[DFT (PBE)] HgCs2Te [Fm-3m]: formation energy = -0.78 eV per atom
[DFT (PBE)] MnP-type nickel monosilicide [Pnma]: formation energy = -0.50 eV per atom [lab value: formation enthalpy -20.6 kcal/mol (298 K)]
[r²SCAN+rVV10] Co3H3Te2O12 [P1]: formation energy = -1.15 eV per atom
[DFT (r2SCAN)] W3Tc [Fm-3m]: formation energy = 0.05 eV per atom